Calculated properties

PtGe2 (platinum digermanide) [Fm-3m, cubic], at the lattice parameters of PtSn2 by PBEsol → density of states within about 0.2 eV of the Fermi level 0.543 states/eV per atom, mean Fermi velocity 7.036 10⁵ m/s
MnNi3Ga2 [P-3m1] by PBEsol → density of states within about 0.2 eV of the Fermi level 0.591 states/eV per atom, spin polarisation near the Fermi level -26.20 %, shear modulus (Hill average) 51.21 GPa, Young's modulus (Hill average) 140.1 GPa, elastic constant C11 297.1 GPa, elastic constant C12 139.8 GPa
Hf2B3C [Imm2] by r2SCAN → density of states within about 0.2 eV of the Fermi level 0.273 states/eV per atom
YTa2Ge2 [I4/mmm, tetragonal] by HSE06 → density of states within about 0.2 eV of the Fermi level 0.238 states/eV per atom
VIrMn [P6_3/mmc, hexagonal] by HSE06 → density of states within about 0.2 eV of the Fermi level 0.721 states/eV per atom, elastic constant C11 391.3 GPa, elastic constant C12 402.4 GPa, elastic constant C13 123.3 GPa, elastic constant C33 635.7 GPa, elastic constant C44 117.8 GPa
SnHg3Se2Te2 [Fmm2, orthorhombic], at the lattice parameters of SnPb3Se2Te2 by r2SCAN → density of states within about 0.2 eV of the Fermi level 0.286 states/eV per atom
BaEu4Li [P4/mmm, tetragonal] by r2SCAN → density of states within about 0.2 eV of the Fermi level 1.325 states/eV per atom, spin polarisation near the Fermi level 50.56 %, shear modulus (Hill average) 7.62 GPa, Young's modulus (Hill average) 18.99 GPa, elastic constant C11 23.81 GPa, elastic constant C12 2.31 GPa
TaC2 [P6/mmm], on the lattice of TaB2 by MS1 → density of states within about 0.2 eV of the Fermi level 0.450 states/eV per atom, mean Fermi velocity 8.323 10⁵ m/s
Mg2Os2P [P4/mbm] by r2SCAN → density of states within about 0.2 eV of the Fermi level 0.229 states/eV per atom
TaW3 [Immm, orthorhombic], (001) in-plane biaxial strain of +1% by HISS → density of states within about 0.2 eV of the Fermi level 0.280 states/eV per atom, mean Fermi velocity 8.295 10⁵ m/s, energy relative to the unstrained cell 5.217 meV/atom, mean in-plane stress, positive in tension 4.947 GPa
CdB [R-3m, rhombohedral], at the lattice parameters of MgB by r2SCAN+rVV10 → density of states within about 0.2 eV of the Fermi level 0.234 states/eV per atom, mean Fermi velocity 10.02 10⁵ m/s, Drude plasma energy (mean over directions) 8.258 eV, Drude plasma energy (in the basal plane) 8.379 eV, Drude plasma energy (along c) 8.011 eV, resistivity times mean free path, ρλ (mean over directions) 9.428 10⁻¹⁶ Ω m²
InGa2SbN4 [R3m, rhombohedral] by LAK → density of states within about 0.2 eV of the Fermi level 0.309 states/eV per atom
Nb3W3Ge2Si [P-62m, hexagonal] by rMS-RPBEl → density of states within about 0.2 eV of the Fermi level 0.355 states/eV per atom
SrGaN [P4/nmm] by LDA → density of states within about 0.2 eV of the Fermi level 0.178 states/eV per atom
Sn2Se [P63/mmc] by HISS (remark: doubtful: it relaxed to a cell whose proportions differ from the given one's by over 8%) → density of states within about 0.2 eV of the Fermi level 0.352 states/eV per atom
ZrTiTe4 [C2/m], at 2 GPa by LDA (VWN) → density of states within about 0.2 eV of the Fermi level 0.406 states/eV per atom
Ta2NbMo5 [C2/m, monoclinic] by r2SCAN → density of states within about 0.2 eV of the Fermi level 0.479 states/eV per atom
TaAg2Cu3 [P4mm, tetragonal], under an applied pressure of 4 GPa by LDA → density of states within about 0.2 eV of the Fermi level 0.502 states/eV per atom
D022 VNi3, under uniaxial strain of +1.6% in the [001] direction, other dimensions fixed by WC → density of states within about 0.2 eV of the Fermi level 0.693 states/eV per atom, mean Fermi velocity 2.675 10⁵ m/s
MnRh [Pm-3m], +1.6% biaxial strain in the (110) plane by HSEsol → density of states within about 0.2 eV of the Fermi level 0.631 states/eV per atom, spin polarisation near the Fermi level 34.01 %, largest spin moment on one atom 4.220 μB, energy relative to the unstrained cell 4.166 meV/atom, mean in-plane stress, positive in tension 3.096 GPa [experiment: unstrained MnRh (tetragonal CuAu (L1_0) type, P4/mmm): ordered moment = 2.3 μB (for Mn, 77 K, neutron diffraction)]
Nb2Mo [I4/mmm, tetragonal] by vdW-DF-cx → density of states within about 0.2 eV of the Fermi level 0.888 states/eV per atom, mean Fermi velocity 5.427 10⁵ m/s
Ti2PtSi2 [P4/mbm, tetragonal] by LDA → density of states within about 0.2 eV of the Fermi level 0.627 states/eV per atom
AgInSe2 [R-3m], -0.75% uniaxial strain along [1-100] by LDA → density of states within about 0.2 eV of the Fermi level 0.362 states/eV per atom, mean Fermi velocity 4.233 10⁵ m/s, energy relative to the unstrained cell 0.291 meV/atom, uniaxial stress, positive in tension -0.587 GPa
Ta3Tl [P4/mmm, tetragonal] by HISS → density of states within about 0.2 eV of the Fermi level 0.382 states/eV per atom, mean Fermi velocity 4.586 10⁵ m/s